Within r2SCAN, a Zn atom (bonded to 4 O at 1.95 to 1.99 Å) (the lower in coupling of 2 such) in amorphous In-Ga-Zn-O (In:Ga:Zn = 1:1:4) (pristine, quenched model 1) (remark: such values missed their lab check; a learned potential made the glass; the sign means little, as η is near 1) is found to have a C_Q(⁶⁷Zn) of -5.1 MHz and a quadrupolar asymmetry parameter ηQ of 0.96.

Within r2SCAN, a complex of Sn substituting for In and an In vacancy in InGaZnO4 in P2/m, no. 10 (Ga and Zn ordered in rows, charge -2, on the In site with 6 O at 2.15 to 2.21 Å and the In site with 6 O at 2.17 to 2.23 Å, atom: O with 1 Zn at 1.88 Å and 2 In at 2.06 Å, 2.4 Å from the defect) is found to have a ground-state partial charge on oxygen from Bader analysis of -1.26 e and a Δq_Bader(O) relative to the pristine bulk of 0.02 e.